{"compound": "low-density a-InGaZnO₄ (ρ = 4.75 g/cm³)", "system": "In atom (bonded to 5 O; 3.70 Å from the defect) at an O vacancy holding one H (charge +1; as H on metal; the missing O was bonded to 3 In; nearest metals In at 2.2 Å, In at 2.2 Å, In at 3.0 Å, Zn at 3.2 Å and In at 3.7 Å)", "method": "HSE06 on r2SCAN geometries", "remark": "such values missed their lab check, which had only other elements; a learned potential made the glass", "C_Q (e²qQ/h) of ¹¹⁵In [MHz]": 276}